Calculated properties

[DFT (PBEsol)] RhAl6Ge2 (P-62m, no. 189): average DOS within approximately ±0.2 eV of the Fermi level = 0.209 states/eV per atom, isotropic shear modulus μ (Hill approximation) = 57.03 GPa, E_VRH = 143.6 GPa, C11 = 189.8 GPa, C12 = 75.85 GPa, C13 = 49.38 GPa
[r2SCAN meta-GGA] HfTiNi4 (F-43m, no. 216), Co dopant on a Ni site, 1 in every 16 substituted: average DOS within approximately ±0.4 eV of the Fermi level = 0.983 states/eV per atom